Simulation summary

FeNi$_2$Au [R$\bar{3}$m], +1.5% biaxial strain in (0001), no Poisson relaxation / EAM (force field) / energy relative to the unstrained cell: 5.095 meV/atom / mean in-plane stress, positive in tension: 4.058 GPa
GeSiO4 [Cmmm] / DFT-PBEsol / lowest optical phonon at the zone centre (negative if imaginary): 179.0 cm⁻¹ / mean electronic relative permittivity: 3.928 / long-wavelength refractive index (mean over directions): 1.982
LaTa$_3$O$_9$ [Pnma] / DFT-PBEsol / lowest optical phonon at the zone centre (negative if imaginary): 26.60 cm⁻¹ / mean electronic relative permittivity: 5.669 / long-wavelength refractive index (mean over directions): 2.381
Sr2Au3Ag4 [Fmmm], +1.5% uniaxial strain along [001] / DFT-r2SCAN / volume: 21.9 Å³ per atom
CBrN [R3m] / HSE06+D3 / elastic constant C33: 68.18 GPa / elastic constant C44: 1.38 GPa / Poisson's ratio (Hill average): 0.275
TiNbNi2Zn2 [P-3m1], -0.75% biaxial strain in the (0001) plane / DFT-r2SCAN / density of states within about 0.2 eV of the Fermi level: 0.450 states/eV per atom / energy relative to the unstrained cell: 1.969 meV/atom / mean in-plane stress, positive in tension: -2.804 GPa
MoF$_3$ [Pm$\bar{3}$m] / DFT-r2SCAN / net magnetic moment: 0.75 μB per atom
CsKZn2As2 [P-3m1] / DFT-HSE06 / formation energy: -0.54 eV per atom
CaCoGe [Pnma], at 6 GPa / PET-OMAD-S (machine-learned potential) / elastic Debye temperature: 411.6 K
Pt2Ni3Si4 [P3m1] / DFT-PBEsol / volume: 13.8 Å³ per atom
Be2SSe [I-42d], -3% biaxial strain in the (100) plane, other dimensions held / GLLB-SC / hole mass (harmonic mean over directions): 0.447 m_e
CdPtSn [F$\bar{4}$3m] / r2SCAN+rVV10 / formation energy: -0.45 eV per atom
Cu$_2$CdSiTe$_4$ [Aem2] / DFT-PBEsol (remark: doubtful: the gap is so narrow that the bands may be inverted) / mean electron effective mass: 0.06 electron masses
BaV$_2$SnO$_6$ [P4/mmm] / DFT-r2SCAN / density of states within about 0.2 eV of the Fermi level: 0.316 states/eV per atom / spin polarisation near the Fermi level: 99.69 % / largest spin moment on one atom: 1.081 μB
Ba$_2$Mo$_2$CO$_5$ [P4/mmm] / MACE-MPA-0 (machine-learned potential) / bulk modulus: 132 GPa
VBAsO [P4/nmm] / MACE-MPA-0 (machine-learned potential) / volume: 13.8 Å³ per atom